{"formula": "cubic AlPdLi2", "sg": "F-43m", "xc": "r2SCAN with spin–orbit coupling + Boltzmann transport", "remark": "the same calculation in r2SCAN missed its lab check", "phonon-limited electrical resistivity at 295 K [uOhm cm]": 7.55, "phonon-limited electrical resistivity at 373 K [uOhm cm]": 9.87, "phonon-limited electrical resistivity at 673 K [uOhm cm]": 18.6}
{"formula": "L10 ZnPt", "sg": "P4/mmm", "xc": "PBEsol + Boltzmann transport", "remark": "the same calculation in r2SCAN missed its lab check", "electron-phonon resistivity at 295 K along [100] [uOhm cm]": 3.51, "ρc(295 K), phonon-limited [uOhm cm]": 2.34, "phonon-limited electrical resistivity at 295 K, averaged over directions [uOhm cm]": 3.01}
{"formula": "Hg2Cd", "sg": "I4/mmm", "xc": "PBEsol + Boltzmann transport with electron-phonon scattering", "remark": "the same calculation in r2SCAN missed its lab check; the lattice has imaginary phonons at 295 K in one or more functionals; the phonons aren't converged", "electron-phonon resistivity at 295 K along [100] [uOhm cm]": 18.5, "ρc(295 K), phonon-limited [uOhm cm]": 14.1, "phonon-limited electrical resistivity at 295 K from the direction-averaged conductivity [uOhm cm]": 16.8, "electron mean free path at 295 K, ρλ/ρph [nm]": 6.52}
{"formula": "hcp Na", "xc": "r2SCAN + Boltzmann transport with electron-phonon scattering", "electron-phonon resistivity at 295 K along [100] [uOhm cm]": 2.78, "ρc(295 K), phonon-limited [uOhm cm]": 2.77, "phonon-limited electrical resistivity at 295 K from the direction-averaged conductivity [uOhm cm]": 2.78, "electron mean free path at 295 K, ρλ/ρph [nm]": 51.5}
{"formula": "FeB-type TiB", "xc": "RPBE + Boltzmann transport", "remark": "the same calculation in r2SCAN missed its lab check", "electron-phonon resistivity at 295 K along [100] [uOhm cm]": 25.7, "phonon-limited electrical resistivity along b at 295 K [uOhm cm]": 10.3, "ρc(295 K), phonon-limited [uOhm cm]": 22.7, "phonon-limited electrical resistivity at 295 K, averaged over directions [uOhm cm]": 16.6}
{"formula": "alpha-Pd3Nb", "xc": "PBEsol + Boltzmann transport with electron-phonon scattering", "remark": "the same calculation in r2SCAN missed its lab check", "electron-phonon resistivity at 295 K along [100] [uOhm cm]": 10.7, "ρc(295 K), phonon-limited [uOhm cm]": 18.0, "phonon-limited electrical resistivity at 295 K from the direction-averaged conductivity [uOhm cm]": 12.4, "electron mean free path at 295 K, ρλ/ρph [nm]": 10.6}
{"formula": "Pd2B", "sg": "Pnnm", "case": "axes c < a < b", "xc": "r2SCAN + Boltzmann transport with electron-phonon scattering", "remark": "this method missed its lab check", "electron-phonon resistivity at 295 K along [100] [uOhm cm]": 10.3, "phonon-limited electrical resistivity along b at 295 K [uOhm cm]": 7.64, "ρc(295 K), phonon-limited [uOhm cm]": 22.8, "phonon-limited electrical resistivity at 295 K from the direction-averaged conductivity [uOhm cm]": 11.0, "electron mean free path at 295 K, ρλ/ρph [nm]": 10.8}
{"formula": "L12 Mg3In", "sg": "Pm-3m", "xc": "r2SCAN + Boltzmann transport with electron-phonon scattering", "remark": "this method missed its lab check", "phonon-limited electrical resistivity at 295 K [uOhm cm]": 6.12, "electron mean free path at 295 K, ρλ/ρph [nm]": 15.7}
{"formula": "tetragonal Pd2YSi2", "sg": "I4/mmm", "xc": "r2SCAN with spin–orbit coupling + Boltzmann transport", "remark": "the same calculation in r2SCAN missed its lab check", "electron-phonon resistivity at 295 K along [100] [uOhm cm]": 21.1, "ρc(295 K), phonon-limited [uOhm cm]": 8.76, "phonon-limited electrical resistivity at 295 K, averaged over directions [uOhm cm]": 14.4}
{"formula": "NiAs-type SnCu", "sg": "P63/mmc", "xc": "PBEsol + Boltzmann transport", "remark": "the same calculation in r2SCAN missed its lab check", "electron-phonon resistivity at 295 K along [100] [uOhm cm]": 4.91, "ρc(295 K), phonon-limited [uOhm cm]": 6.57, "phonon-limited electrical resistivity at 295 K, averaged over directions [uOhm cm]": 5.36}
{"formula": "tetragonal MoSi2", "xc": "r2SCAN + Boltzmann transport with electron-phonon scattering", "remark": "this method missed its lab check", "electron-phonon resistivity at 295 K along [100] [uOhm cm]": 18.1, "ρc(295 K), phonon-limited [uOhm cm]": 12.2, "phonon-limited electrical resistivity at 295 K from the direction-averaged conductivity [uOhm cm]": 15.6, "electron mean free path at 295 K, ρλ/ρph [nm]": 37.4}
{"formula": "HfRuP", "sg": "P-62m", "xc": "RPBE + Boltzmann transport", "remark": "the same calculation in r2SCAN missed its lab check; the phonons aren't converged; the lattice has imaginary phonons at 295 K in one or more functionals; the mean free path is too short for Boltzmann transport to be reliable", "electron-phonon resistivity at 295 K along [100] [uOhm cm]": 662, "ρc(295 K), phonon-limited [uOhm cm]": 115, "phonon-limited electrical resistivity at 295 K, averaged over directions [uOhm cm]": 256}